nitrided SiO₂ layer on Si(001), Si dangling bond (backed by three Si, a model of the Pb1 centre) near the interface, 0.6 Å from interface 2 into Si, Fermi energy at the Si VBM, chemical potential from H₂ molecules by HSE06 (remark: one site in one model; not checked against measurements) → formation energy in charge state +1, referenced to the H-passivated site 1.36 eV, formation energy in charge state 0, referenced to the H-passivated site 1.24 eV, formation energy in charge state -1, referenced to the H-passivated site 2.12 eV